First-principles data

We ran r2SCAN on monoclinic NaAu4Ga2 (No. 14) and found that its electric field gradient (EFG) V_zz at sodium nuclei is -0.31 ×10²¹ V/m², its η of the EFG at Na is 0.56, its abs(C_Q) for Na is 0.792 MHz and its highest-frequency Na NQR line is 0.416 MHz.

When CdMnS2 (P3m1) is calculated with r2SCAN, the electric field gradient (EFG) V_zz at cadmium nuclei is -0.132 ×10²¹ V/m², the η of the EFG at Cd is 0.42, the electric field gradient (EFG) V_zz at manganese nuclei is -0.38 ×10²¹ V/m², the η of the EFG at Mn is 0.32, the abs(C_Q) for Mn is 3.00 MHz and the highest-frequency Mn NQR line is 0.884 MHz.

We ran r2SCAN on hexagonal La3FeWO6S3 (No. 176) and found that its electric field gradient (EFG) V_zz at lanthanum nuclei is -4.21 ×10²¹ V/m², its η of the EFG at La is 0.42, its abs(C_Q) for La is 21.0 MHz, its highest-frequency La NQR line is 4.42 MHz, its electric field gradient (EFG) V_zz at iron nuclei is -0.186 ×10²¹ V/m² and its η of the EFG at Fe is 0.00.

When orthorhombic Mg2MnPt3 (No. 65) is calculated with r2SCAN, the electric field gradient (EFG) V_zz at manganese nuclei is -2.24 ×10²¹ V/m², the η of the EFG at Mn is 0.11, the abs(C_Q) for Mn is 17.8 MHz and the highest-frequency Mn NQR line is 5.34 MHz.

When monoclinic Ba5Sr2Au4 (No. 12) is calculated with r2SCAN, the electric field gradient (EFG) V_zz at strontium nuclei is 1.25 ×10²¹ V/m², the η of the EFG at Sr is 0.92, the abs(C_Q) for Sr is 9.20 MHz and the highest-frequency Sr NQR line is 1.42 MHz.

We ran r2SCAN on Zr2Se2S (Immm) and found that its electric field gradient (EFG) V_zz at zirconium nuclei is 4.01 ×10²¹ V/m², its η of the EFG at Zr is 0.48, its abs(C_Q) for Zr is 17.1 MHz, its highest-frequency Zr NQR line is 4.92 MHz, its electric field gradient (EFG) V_zz at selenium nuclei is 1.37 ×10²¹ V/m² and its η of the EFG at Se is 0.36.

When Sr2Pd2ZnAl (Ibam) is calculated with r2SCAN, the electric field gradient (EFG) V_zz at aluminum nuclei is 0.59 ×10²¹ V/m², the η of the EFG at Al is 0.45, the abs(C_Q) for Al is 2.11 MHz and the highest-frequency Al NQR line is 0.610 MHz.

We ran r2SCAN on orthorhombic Y2Au3In (No. 69) and found that its electric field gradient (EFG) V_zz at indium nuclei is 24.8 ×10²¹ V/m², its η of the EFG at In is 0.06, its abs(C_Q) for In is 463 MHz and its highest-frequency In NQR line is 77.1 MHz.

We ran r²SCAN+U+rVV10 on monoclinic RbTlFe2Cl8 (No. 12) and found that its electric field gradient (EFG) V_zz at rubidium nuclei is -4.42 ×10²¹ V/m², its η of the EFG at Rb is 0.54, its abs(C_Q) for Rb is 14.3 MHz, its highest-frequency Rb NQR line is 7.48 MHz, its electric field gradient (EFG) V_zz at thallium nuclei is -10.1 ×10²¹ V/m² and its η of the EFG at Tl is 0.46.

When Tl3PbIn3I8 (R-3m) is calculated with r²SCAN+rVV10, the electric field gradient (EFG) V_zz at thallium nuclei is 2.70 ×10²¹ V/m², the η of the EFG at Tl is 0.62, the electric field gradient (EFG) V_zz at lead nuclei is 0.146 ×10²¹ V/m², the η of the EFG at Pb is 0.00, the electric field gradient (EFG) V_zz at indium nuclei is 1.01 ×10²¹ V/m² and the η of the EFG at In is 0.54.

We ran r2SCAN on Sc5ZnIn3 (P63/mcm) and found that its electric field gradient (EFG) V_zz at zinc nuclei is -2.01 ×10²¹ V/m², its η of the EFG at Zn is 0.00, its abs(C_Q) for Zn is 5.94 MHz, its highest-frequency Zn NQR line is 1.78 MHz, its electric field gradient (EFG) V_zz at indium nuclei is -9.28 ×10²¹ V/m² and its η of the EFG at In is 0.53.

When orthorhombic YMn2Al10 (No. 63) is calculated with r2SCAN, the electric field gradient (EFG) V_zz at yttrium nuclei is 0.71 ×10²¹ V/m², the η of the EFG at Y is 0.69, the electric field gradient (EFG) V_zz at manganese nuclei is -1.14 ×10²¹ V/m², the η of the EFG at Mn is 0.78, the abs(C_Q) for Mn is 9.11 MHz and the highest-frequency Mn NQR line is 2.50 MHz.

We ran r2SCAN on orthorhombic CaAgAs (No. 62) and found that its electric field gradient (EFG) V_zz at calcium nuclei is 0.79 ×10²¹ V/m², its η of the EFG at Ca is 0.18, its abs(C_Q) for Ca is 0.783 MHz, its highest-frequency Ca NQR line is 0.167 MHz, its electric field gradient (EFG) V_zz at silver nuclei is -2.10 ×10²¹ V/m² and its η of the EFG at Ag is 0.67.

We ran r²SCAN+rVV10 on tetragonal CsLi2Cd2Cl7 (No. 139) and found that its electric field gradient (EFG) V_zz at cesium nuclei is -1.53 ×10²¹ V/m², its η of the EFG at Cs is 0.00, its abs(C_Q) for Cs is 0.127 MHz, its highest-frequency Cs NQR line is 0.027 MHz, its electric field gradient (EFG) V_zz at lithium nuclei is -0.039 ×10²¹ V/m² and its η of the EFG at Li is 0.00.

When monoclinic Be2(PO4)(OH)·2H2O (No. 14) is calculated with r²SCAN+rVV10, the electric field gradient (EFG) V_zz at phosphorus nuclei is 0.82 ×10²¹ V/m² and the η of the EFG at P is 0.42.

We ran r2SCAN on orthorhombic Sr2Pd5Si4 (No. 64) and found that its electric field gradient (EFG) V_zz at strontium nuclei is 5.96 ×10²¹ V/m², its η of the EFG at Sr is 0.86, its abs(C_Q) for Sr is 44.0 MHz, its highest-frequency Sr NQR line is 6.87 MHz, its electric field gradient (EFG) V_zz at silicon nuclei is 3.32 ×10²¹ V/m² and its η of the EFG at Si is 0.40.